{"formula": "trigonal Mg₃RuZn₈", "sg": "P3m1", "case": "Sn_Mg (next to 1 Mg, 3 Ru and 12 Zn), 1 in 9", "xc": "AM05", "density of states within about 0.4 eV of the Fermi level [states/eV per atom]": 0.263}